{"formula": "rhombohedral Bi2HgSn(11-20)", "sg": "R-3m, #166", "case": "4.4 Å slab", "xc": "optB86b-vdW", "remark": "doubtful: it includes the strain energy of another functional's geometry", "surface energy per unit area [J m-2]": 0.39}